According to rev-vdW-DF2, substitutional C on one Si site 4.5 Å below the Si-terminated CoSi2(111) surface (remark: this method missed its lab check on pure metals; the thin clean slab is slightly more stable with its upper planes slid; a whole plane shifted sideways, so it may depend on the slab's size; in this small cell a structure with slid planes lies lower; reference state: a whole plane shifted sideways, so it may depend on the slab's size) has a segregation energy (from the like site 6.1 Å deep, negative if this site is favored) of -0.16 eV.

At the LAK + Boltzmann transport with a constant mean free path level, CaNi2As2 (I4/mmm) (geometry optimized at the r²SCAN level) (remark: the same calculation in r2SCAN missed its lab check) shows an apparent carrier density from the size of the mean Hall coefficient at 295 K of 6.29 ×10²² cm⁻³ and a Hall mobility at 295 K per nm of mean free path of 0.805 cm²/(V s).

At the ωB97M-V//ωB97X-D3(BJ) level, the gas-phase oxidative addition Ru(chd)(CO)2 + NH3 → RuH(NH2)(chd)(CO)2 (chd: 1,3-cyclohexadiene) shows a Eckart tunneling factor at the highest transition state (100 °C) of 1.9, a Eckart tunneling factor at the highest transition state (200 °C) of 1.5, a Eckart tunneling factor at the highest transition state (300 °C) of 1.3 and a Eckart tunneling factor at the highest transition state (400 °C) of 1.2.

At the DFT (r2SCAN) level, an O atom (bonded to 1 In, 2 Ga and 1 Zn at 1.86 to 2.22 Å) in amorphous InGaZnO4 (cooled at 270 K/ps) (defect-free, quenched sample 1) (remark: such values missed their lab check; a learned potential made the glass) shows a quadrupole coupling C_Q of ¹⁷O of -3.63 MHz and a field-gradient asymmetry η of 0.39.

At the transition-state theory on ωB97M-V//r2SCAN+rVV10 level, the reaction O-H* + SiHCl3 → O-SiHCl2* + HCl on amorphous SiO2 surface bearing 4.1 OH groups per nm² (1.45 nm² supercell, gas pressure 10 Pa) (remark: r2SCAN+rVV10 missed its lab check on sticking probabilities; one patch of a glass that a learned potential made; the adsorbed and transition states count from slightly different forms of the surface; the reference surface relaxed to a lower form; the slab has a lower form) shows a Arrhenius activation energy of the reaction from the adsorbed state (250 °C) of 0.79 eV and a log10 of the rate constant of the reaction from the adsorbed state in s⁻¹ (250 °C) of 2.6.

According to one-shot HSE06 on r2SCAN+rVV10 orbitals and geometries, an isolated slab with 6 metal-atom layers built from bulk ferroelectric Pca21 HfO2 in the (001) orientation (polar c axis, 1×2 cell, 2 OH⁻ on the P+ face and 2 H⁺ on the P− face, 2 Dy_Hf + 1 V_O per 52 Å² cell, Dy in the outermost cation layer of the P− face) (remark: the same calculation in r2SCAN+rVV10 missed its lab check; the doped film is only metastable with the dopants in the middle) has a segregation energy from the film's middle (negative if favorable) of -0.267 eV per Dy.

At the PBE0-D3(BJ) level, the gas-phase reaction Ru3(CO)12 → 3 Ru(CO)4 (remark: not checked against measurements) shows a dissociation enthalpy at 298 K of 367.8 kJ/mol and a reaction entropy at 298 K and 1 bar of 423 J/(mol K).

According to r2SCAN+rVV10, a C atom (bonded to 2 H, O and C) of intact adsorbed EtOH on pristine Al(111) (adsorbate coverage of 0.91 per nm²) has a bond length C-H of 1.09 Å, a bond length C-O of 1.46 Å, a bond length C-C of 1.51 Å and a height above the adsorbate-free surface's top heavy atom of 3.3 Å.